Simulation summary

| crystal | symmetry | case | functional | remark | result |
|---|---|---|---|---|---|
| Pt2NiIn4 | R-3m | (10-11) surface, 7.2 Å film | BEEF-vdW | doubtful: it includes the strain energy of another functional's geometry | surface formation energy 0.68 J/m2 |
| cubic Laves phase TiCo2 | - | - | MS1 | - | electronic DOS in a window of about ±0.4 eV centered on the Fermi energy 1.276 states/eV per atom |
| CaPt2 | P63/mmc, #194 | (10-10)-oriented surface, slab thickness = 9.3 Å | HSE06 | - | calculated band gap 0.00 eV |
| HfMoN2 | P-6m2 | neutral B interstitial, 32-atom cell | r2SCAN-L | - | electronic DOS in a window of about ±0.4 eV centered on the Fermi energy 0.441 states/eV per atom |
| AgIn5S4Se4 | P-42m, #111 | - | B1WC | - | calculated max. energy gap near EF 1.200 eV; calculated E_gap (HOMO-LUMO) 1.200 eV |
| Ti6GaC | R-3, #148 | (11-20)-oriented surface, slab thickness = 3.9 Å | HSE06 | - | electronic DOS in a window of about ±0.2 eV centered on the Fermi energy 0.691 states/eV per atom |
| ordered Cd0.125Hg0.5Zn0.375Te | Cmm2, #35 | neutral point defect Hg_i, 32-atom supercell | LDA | doubtful | total spin moment per cell 0.000 μ_B |
| CrMn2Si | P4/mmm, #123 | (110)-oriented surface, slab thickness = 3.9 Å | PBEsol+SOC | doubtful | surface formation energy 2.38 J/m2 |
| HfVGa | P4/nmm, #129 | - | r²SCAN | - | lattice constant a 3.709 Å; c-axis lattice parameter 7.282 Å; D_calc 9.918 g/cm^3; average nearest-neighbor distance 2.652 Å; shortest interatomic distance d_min 2.616 Å |
| ordered MgSe0.5Te0.5 | R3m, #160 | (11-20)-oriented surface, slab thickness = 15.3 Å | HSE06 | - | calculated smallest direct gap 3.019 eV |
| Zr6RuTe2 | P31m, #157 | neutral point defect Te_i, 27-atom supercell | HSE06 | - | electronic DOS in a window of about ±0.4 eV centered on the Fermi energy 0.543 states/eV per atom |
| Co4AgAl5 | P4/mmm, #123 | (110)-oriented surface, slab thickness = 8.0 Å | r2SCAN+rVV10 | - | work function φ 4.89 eV |
| InSbGeTe4 | R3m, #160 | neutral point defect Sb_Te (next to 3 Ge and 3 Sb), 28-atom simulation cell, with respect to the elemental phases | PET-OMat-S (machine-learned potential) | doubtful: it includes the strain energy of another functional's geometry | ΔEf 0.77 eV |
| Fe4Co | Fmmm, #69 | - | PBEsol | - | degree of spin polarisation around EF 10.52 %; largest atomic spin magnetic moment 2.424 μ_B |
| Pt8Ag | I4/mmm, #139 | (100)-oriented surface, slab thickness = 15.1 Å | r²SCAN | - | calculated band gap 0.00 eV |
| α-TiCl3 | R-3 | sheet, 2 layers | r2SCAN+rVV10 | - | E_vac − E_CBM 5.12 eV |